Computed values

According to PBEsol ΔSCF on r2SCAN+rVV10 geometries, a C atom (in C4H12HfN2; bonded to 3 H and N; C-N 1.46 Å; one of 3 alike) of the adsorbed product of the step Hf(NMe2)3* → Hf(NMe2)2* + NMe2* (earlier: Hf(NMe2)4 dissociates at its bond to NMe2) on clean TiN(100) surface (coverage 0.86 per nm²) (remark: not checked against measurements; the program warned about the relaxation's electronic state; the product may have lower forms) has a core-level C 1s binding-energy shift (relative to C bonded to 3 H and N in gaseous Hf(NMe2)4, a mean over 8 such atoms, after adding the adsorbate-free surface's work function) of -1.75 eV.

At the PBEsol ΔSCF on r2SCAN+rVV10 geometries level, a C atom (bonded to H and 2 C) of intact adsorbed Pt(MeCp)Me3 on bare Ru(0001) (coverage 0.99 per nm²) (remark: not checked against measurements; partly dissociated, with a bond stretched by over 18%; at best metastable, as a reacted form is lower) shows a core-level C 1s binding-energy shift (relative to C bonded to H, 2 C and Pt in gaseous Pt(MeCp)Me3, 1.43, 1.43 and 2.33 Å from its heavy neighbours, after adding the adsorbate-free surface's work function) of -1.28 eV.

According to r2SCAN ΔSCF, Al on C's site next to Al on C's site in C (Fd-3m) (charge 0, atom: C with 3 C at 1.51 to 1.52 Å and 1 Al at 1.84 Å, 1.8 Å from the defect) (remark: such values missed their lab check; one k-point can split like atoms by about 0.3 eV) has a ΔEB(C 1s) relative to the perfect crystal of -2.45 eV, a C 1s initial-state CLS vs. defect-free bulk of -2.52 eV and a screening contribution to the C 1s binding-energy shift with respect to the pristine crystal of 0.07 eV.

According to r2SCAN ΔSCF on r2SCAN+rVV10 geometries, a C atom (bonded to 2 C and N, and to W of the surface; C-C 1.42 to 1.46 Å, C-N 1.44 Å, C-surface W 2.43 Å) of intact adsorbed benzotriazole on clean W(110) (coverage 0.88 per nm²) (remark: not checked against measurements) has a core-level C 1s binding-energy shift (relative to C bonded to N and 2 C in gaseous benzotriazole, 1.36, 1.39 and 1.41 Å from its heavy neighbours, after adding the adsorbate-free surface's work function) of -1.09 eV, an initial-state part of the C 1s shift (relative to C bonded to N and 2 C in gaseous benzotriazole, 1.36, 1.39 and 1.41 Å from its heavy neighbours, after adding the adsorbate-free surface's work function) of 1.95 eV and a final-state (screening) part of the C 1s shift (relative to C bonded to N and 2 C in gaseous benzotriazole, 1.36, 1.39 and 1.41 Å from its heavy neighbours, after adding the adsorbate-free surface's work function) of -3.04 eV.

According to PBEsol ΔSCF on HSE06 geometries, a C atom (bonded to 1 C at 1.68 Å and 4 Si at 1.79 to 1.92 Å; 2.0 Å from the defect's centre; 1.5 Å into the 4H-SiC from the interface at the Si face (0001) of 4H-SiC) at a C dangling bond (backed by three Si, a C adatom over a second-layer C) with added H (charge +2; 0.5 Å into the amorphous SiO2 from the interface at the Si face (0001) of 4H-SiC) in a stack of model 2 of the polar SiO₂/4H-SiC interfaces (remark: atoms' shifts narrowly missed their lab check; one small model of the interface; the defect has rebonded away from its first site) has a C 1s binding energy shift with respect to the same atom without the defect of 3.26 eV, a C 1s ΔBE, initial-state part (with defect minus without, same atom) of 3.38 eV and a C 1s ΔBE, final-state part (with defect minus without, same atom) of -0.12 eV.

At the PBEsol ΔSCF on r2SCAN+rVV10 geometries level, a C atom (in C6H16N2Zr; bonded to 3 H and N; one of 2 alike) of the adsorbed product of the step O-H* + O-Zr(NEtMe)3* → (O)2Zr(NEtMe)2* + HNEtMe (earlier: Zr(NEtMe)4 binds at O-H and loses NEtMe as HNEtMe) on a-SiO₂ (4.1 OH/nm²) (coverage 0.69 per nm²) (remark: not checked against measurements; one small patch, and a learned potential made the glass; the surface is metastable, as it has a lower form; the product may have lower forms) shows a carbon 1s core-level binding-energy shift relative to gas-phase TEMAZ C bonded to 3 H and N, averaged over 4 atoms of 0.00 eV.

At the PBEsol ΔSCF on r2SCAN+rVV10 geometries level, a C atom (in C2H6Al; bonded to 3 H and Al; one of 2 alike) of reacted AlMe3 (split into C2H6AlCl (with Cl from the slab, on Cl) and CH3 (on Si)) on Si₀.₅Ge₀.₅(100)-(2×1) slab whose dimer atoms each carry one Cl (coverage 0.82 per nm²) (remark: not checked against measurements; one random arrangement of the alloy; other products may be lower) shows a C 1s BE shift from the vapor-phase AlMe3 value for C with bonds to 3 H and Al of -1.01 eV.

At the PBEsol ΔSCF on r2SCAN+rVV10 geometries level, a C atom (bonded to 3 H and Si; one of 2 alike) of intact adsorbed SiMe2Cl2 on bare Pnma-NiSi(010) (shortest cell edge along b) (coverage 0.89 per nm²) (remark: not checked against measurements; the thin slab distorts; the surface is metastable, as it has a lower form; at best metastable, as a reacted form is lower; the hole is probably overscreened in this small cell) shows a core-level C 1s binding-energy shift (relative to C bonded to 3 H and Si in gaseous SiMe2Cl2, after adding the adsorbate-free surface's work function) of -0.89 eV.

According to all-electron r2SCAN ΔSCF on r2SCAN+rVV10 geometries, a C atom (bonded to O and N) of gaseous isocyanic acid (HNCO) (isolated molecule) has a C 1s chemical shift referenced to the carbon atom bonded to 4 H in the free CH₄ molecule of 4.98 eV.

According to r2SCAN ΔSCF on r2SCAN+rVV10 geometries, a C atom (in C8H25HfN4; bonded to 3 H and N; one of 8 alike) of reacted Hf(NMe2)4 (turned into C8H25HfN4 (with H from the slab, on O)) on hydroxylated wurtzite ZnO(10-10), with 3.0 terminal OH, 3.0 bridging OH and 3.0 H2O per nm² (coverage 0.75 per nm²) (remark: not checked against measurements; other products may be lower) has a carbon 1s core-electron binding-energy shift relative to C bonded to 3 H and N in gaseous Hf(NMe2)4, averaged over 8 such atoms of -0.58 eV, a ΔBE_initial(C 1s) vs. C bonded to 3 H and N in gas-phase Hf(NMe2)4, 8-atom mean of 0.19 eV and a screening contribution to the C 1s CLS relative to gas-phase TDMAHf (C bonded to 3 H and N, averaged over 8 such atoms) of -0.77 eV.

At the r2SCAN ΔSCF on r2SCAN+rVV10 geometries level, a C atom (bonded to 3 H and C; one of 2 alike) of intact adsorbed ZnEt2 on bare, distorted (100) surface of cubic TaN (coverage 0.65 per nm²) (remark: not checked against measurements; the thin slab distorts; the surface is metastable, as it has a lower form; the slab is probably too thin, so it may be 0.4 eV off) shows a C 1s CLS (reference: C bonded to 3 H and C in gas-phase Et2Zn, work function φ of the adsorbate-free surface added) of -1.52 eV, an initial-state part of the C 1s shift (relative to C bonded to 3 H and C in gaseous ZnEt2, after adding the adsorbate-free surface's work function) of 0.70 eV and a final-state (screening) part of the C 1s shift (relative to C bonded to 3 H and C in gaseous ZnEt2, after adding the adsorbate-free surface's work function) of -2.22 eV.

According to PBEsol ΔSCF on r2SCAN+rVV10 geometries, a C atom (bonded to 3 H and N; C-N 1.47 Å; one of 2 alike) of intact adsorbed Zr(NMe2)4 on silicon (100) surface in the 2×1 reconstruction with one fluorine atom bonded to each dimer atom (coverage 0.85 per nm²) (remark: not checked against measurements; at best metastable, as a reacted form is lower) has a C 1s BE shift relative to the average over 8 C atoms with 3 H and one N neighbor in free Zr(NMe2)4 molecules of 0.54 eV.

At the r2SCAN ΔSCF on r2SCAN+rVV10 geometries level, a C atom (in C2H8NOTi; bonded to 3 H and N; one of 2 alike) of the adsorbed product of the step (O)2Ti(NMe2)2* + H2O → (O)2Ti(NMe2)(OH)* + HNMe2 (earlier: Ti(NMe2)4 binds at O-H and loses NMe2 as HNMe2, then the grafted group loses NMe2 as HNMe2 to another O-H) on hydroxylated anatase TiO₂(001) at a terminal OH coverage of 4.7 nm⁻² (coverage 0.78 per nm²) (remark: not checked against measurements; the real surface's full reconstruction is left out; one NMe2 had taken a further hydrogen beforehand, which the equation doesn't show; the product may have lower forms) shows a shift of the C 1s binding energy relative to C bonded to 3 H and N in gaseous Ti(NMe2)4, mean over 8 alike atoms of 1.32 eV, an initial-state part of the C 1s shift (relative to C bonded to 3 H and N in gaseous Ti(NMe2)4, a mean over 8 such atoms) of 2.02 eV and a final-state (screening) part of the C 1s shift (relative to C bonded to 3 H and N in gaseous Ti(NMe2)4, a mean over 8 such atoms) of -0.70 eV.

According to r2SCAN ΔSCF on r2SCAN+rVV10 geometries, a C atom (bonded to 3 H and C) of intact adsorbed acetic acid on clean hexagonal La₂O₃(0001) (coverage 0.83 per nm²) (remark: not checked against measurements; at best metastable, as a reacted form is lower; a little less sure, as it converged slowly) has a chemical shift ΔEb of the carbon 1s binding energy relative to carbon bonded to 3 hydrogen atoms and to carbon in AcOH vapour of -2.25 eV and a core-hole screening contribution to the C 1s binding energy shift with respect to C bound to 3 H and another C in gaseous AcOH of -1.37 eV.

At the r2SCAN ΔSCF on r2SCAN+rVV10 geometries level, a C atom (in C6H18N3Ti; bonded to 3 H and N; one of 6 alike) of the adsorbed product of the step N-H* + Ti(NMe2)4 → N-Ti(NMe2)3* + HNMe2 on NH₂/NH-terminated β-Si₃N₄(0001) with 6.0 NH₂ nm⁻² and 6.0 NH nm⁻² (coverage 0.67 per nm²) (remark: not checked against measurements; the product may have lower forms) shows a shift of the C 1s binding energy relative to C bonded to 3 H and N in gaseous Ti(NMe2)4, mean over 8 alike atoms of -0.90 eV, an initial-state part of the C 1s shift (relative to C bonded to 3 H and N in gaseous Ti(NMe2)4, a mean over 8 such atoms) of -0.11 eV and a final-state (screening) part of the C 1s shift (relative to C bonded to 3 H and N in gaseous Ti(NMe2)4, a mean over 8 such atoms) of -0.79 eV.

According to r2SCAN ΔSCF on r2SCAN+rVV10 geometries, a C atom (bonded to 3 H and Si) of intact adsorbed SiMe(OMe)3 on clean Cu(111) (coverage 1.14 per nm²) (remark: not checked against measurements; the hole is probably overscreened in this small cell) has a core-level C 1s binding-energy shift (relative to C bonded to 3 H and Si in gaseous SiMe(OMe)3, after adding the adsorbate-free surface's work function) of 0.03 eV and a final-state (screening) part of the C 1s shift (relative to C bonded to 3 H and Si in gaseous SiMe(OMe)3, after adding the adsorbate-free surface's work function) of -1.53 eV.